CdIn2GeSbAs3 (Cm)
functional: PBEsol
remark: without LO-TO splitting
maximum zone-center phonon frequency (no LO-TO splitting): 248 cm^-1